First-principles data

| Crystal | Symmetry | Case | Theory | Remark | Result |
|---|---|---|---|---|---|
| vanadium sesquisulfide | R$\bar{3}$c, no. 167 | (11$\bar{2}$0) facet, 8.4 Å film | HSE06 hybrid DFT | - | ionization potential (IP) 5.71 eV |
| InGeS3 | - | Zn substituting for In in a sheet, 1 in 8 | r2SCAN meta-GGA | - | energy of substitution 1.52 eV |
| CaZnIn5 | P4/mmm | Y substituting for Ca, 1 in 4 | DFT (PBEsol) | - | density of states within about 0.4 eV of the Fermi energy 0.400 states/eV per atom |
| MgPd$_{2}$Sb | Fm$\bar{3}$m, no. 225 | (110) facet, 6.8 Å film | r2SCAN meta-GGA | - | density of states within about 0.2 eV of the Fermi energy 0.533 states/eV per atom |
| calcium metavanadate | C2/m, no. 12 | - | LC-ωPBE | - | calculated largest energy gap near the Fermi level 10.06 eV; calculated electronic gap between occupied and empty levels 10.06 eV |
| Au$_{2}$Cu$_{3}$InSn$_{6}$ | R$\bar{3}$, no. 148 | - | PET-OMat-S (machine-learned potential) | - | bulk elastic modulus 60 GPa |
| ordered Mg$_{0.5}$Zn$_{0.5}$Se | Pna2$_{1}$, no. 33 | - | r²SCAN+rVV10 | - | calculated minimum direct band gap 2.652 eV |
| Ti$_{3}$Pt$_{2}$PdZn$_{2}$Al | Amm2, no. 38 | neutral missing Pt atom, 27-atom cell, from the pure elements | DFT-LDA | doubtful: it includes the strain energy of another functional's geometry | formation energy 4.24 eV |
| MgCo$_{2}$B$_{2}$ | I4/mmm, no. 139 | - | HSE06 hybrid DFT | - | density of states within about 0.4 eV of the Fermi energy 0.145 states/eV per atom |
| LiMnF$_{4}$ | P2$_{1}$/c, no. 14 | (110) facet, 8.5 Å film | HSE06 hybrid DFT | - | calculated electronic band gap 4.03 eV |
| LaPdCuSn$_{2}$ | P4/nmm, no. 129 | (100) facet, 6.7 Å film | DFT (PBEsol) | - | work function 4.04 eV |
| Pt3Cu | R-3m | (10-10) surface, 3.9 Å film | DFT (PBEsol) | - | γ$_{surf}$ 2.08 J m⁻² |